First-principles data

formula; space group; case; functional; remark; result
HfO2 on SiO2/Si(001); -; "Si atom (bonded to 3 O at 1.66 to 1.67 Å and 1 Hf at 3.08 Å; 1.4 Å from the defect's centre; 2.6 Å into the amorphous SiO2 from the Si/SiO2 interface at the channel's lower face) at an O vacancy (charge 0; 2.6 Å into the amorphous SiO2 from the SiO2/HfO2 interface nearest the channel's lower face) in a stack"; r2SCAN ΔSCF on HSE06 geometries; "atoms' shifts narrowly missed their lab check; one small model of the interface; the frozen core made Si's shifts 12% too large in test molecules"; Si 2p binding energy shift with respect to the same atom without the defect -1.44 eV
gallium aluminum antimonide (GaAlSb2); P-4m2; bromine replacing antimony, an ordered alloy, with the pure elements as reservoirs; r2SCAN+rVV10 with HSE06 band edges; not checked against measurements; "defect formation energy at mid-gap 0.86 eV; favored charge state for the Fermi level at the gap center 2 e"
reaction Ti(N(CH3)2)4* + H* → Ti(N(CH3)2)3* + HN(CH3)2* on Si/Ti-terminated C54-TiSi2(131) (axes a < b < c); -; -; rev-vdW-DF2; "this method missed its lab check; only an estimate, as no saddle converged"; activation barrier with respect to the separately adsorbed reactants 0.84 eV
H-covered Si(001)-2×1; -; "reaction SiCl4(g) + H* → SiCl3* + HCl(g) (exchange with a surface group; the two bonds swap partners) at a surface Si atom, 2.36 nm² cell"; transition-state theory on ωB97M-V//r2SCAN+rVV10 with a CCSD(T) cluster correction; "not checked against measurements; another reaction may be faster"; "log rate (base 10, s⁻¹ per free site) with the gas at 1 Torr as the initial state, at 400 °C -11.8; log rate (base 10, s⁻¹ per free site) with the gas at 1 Torr as the initial state, at 600 °C -8.5; log rate (base 10, s⁻¹ per free site) with the gas at 1 Torr as the initial state, at 800 °C -6.3; log rate (base 10, s⁻¹ per free site) with the gas at 1 Torr as the initial state, at 1000 °C -4.8; log10 of the rate constant in s⁻¹ from the adsorbed state at 400 °C -3.5; log10 of the rate constant in s⁻¹ from the adsorbed state at 600 °C 0.3"